Simulation summary

Sr4Ga6O12S (#217) (using the Sr4Al6O12S cell parameters) was studied in SCAN+rVV10, where its theoretical band gap Eg equals 3.22 eV.